We ran DFT-r2SCAN on Er2RuZn3 in R-3m, rhombohedral and found that its crystallographic density D_x is 9.94 g cm⁻³, its E_hull (compound itself excluded from the hull) is 2 meV atom⁻¹ and its N(E_F) is 0.48 per eV per atom.
When PbInO2 in R-3m, rhombohedral is calculated with DFT-r2SCAN, the crystallographic density D_x is 8.84 g cm⁻³, the E_hull (compound itself excluded from the hull) is 77 meV atom⁻¹, the cohesive energy is 4.12 eV per atom and the N(E_F) is 0.10 per eV per atom.
When Hf3Ni4Ge2Si2 in Immm is calculated with DFT-r2SCAN, the magnetic moment is 0.00 μ_B/atom.
When the Cu2MgSnTe4(001) surface in I-42m, tetragonal is calculated with DFT-r2SCAN, the specific surface energy is 0.28 J/m2.
When Tl2HfF6 in P-3m1, trigonal is calculated with DFT-r2SCAN, the average volume per atom is 17.2 Å3/atom.
When the Cu3VSe2S2(110) surface in Cmm2, orthorhombic is calculated with DFT-r2SCAN, the specific surface energy is 0.53 J/m2.
We ran DFT-HSE06 on Bi12CuIn3O28 in C2 and found that its theoretical band gap is 1.67 eV.
When CaAl(HAsO4)(AsO4)·2H2O in P21, monoclinic is calculated with r2SCAN+rVV10, the crystallographic density D_x is 2.90 g cm⁻³, the E_hull (compound itself excluded from the hull) is 45 meV atom⁻¹ and the cohesive energy is 4.53 eV per atom.